Calculated properties

ZnScAlSSe₃ (P1) | SevenNet-l3i5 (machine-learned potential) | lowest zone-center optical phonon frequency (negative if imaginary): 63.80 cm^-1
ordered AgInTe₀.₅Se₁.₅ (C2) | MACE-MPA-0 (machine-learned potential) | lowest zone-center optical phonon frequency (negative if imaginary): 27.87 cm^-1
PdSe₂ (palladium selenide) (P2₁/c), +2% (001) biaxial strain, out-of-plane dimension fixed | LDA | lowest zone-center optical phonon frequency (negative if imaginary): 47.51 cm^-1
BeHg₃S₂Se₂ (Fmm2), +1% (001) biaxial strain | HSE | lowest zone-center optical phonon frequency (negative if imaginary): 27.56 cm^-1
intermetallic Ti₂Mo₂Ru (I4/mmm) | GGA-PBEsol | lowest zone-center optical phonon frequency (negative if imaginary): 127.1 cm^-1
ordered CdS₀.₂₅Se₀.₂₅Te₀.₅ (P3m1) | GGA-PBEsol | lowest zone-center optical phonon frequency (negative if imaginary): 23.17 cm^-1 | average κ_L at 300 K: 3.248 W/m·K | 300 K lattice thermal conductivity (LTC) transverse to the c axis: 3.452 W/m·K | c-axis lattice thermal conductivity at 300 K: 2.841 W/m·K | mean phonon thermal conductivity κ_ph at 300 K, excluding phonon-isotope scattering: 3.292 W/m·K
HfW2VC4 (I4/mmm) | GGA-PBEsol | lowest zone-center optical phonon frequency (negative if imaginary): 109.6 cm^-1
Sr₂AuN (strontium gold nitride) (R3̄m) | GGA-PBEsol | lowest zone-center optical phonon frequency (negative if imaginary): 62.33 cm^-1